We ran r2SCAN+rVV10 on As₂P (Cm, #8) and found that its hull distance is 41 meV per atom, its cohesive energy of the solid is 3.18 eV per atom and its ρ_calc is 4.36 g/cc.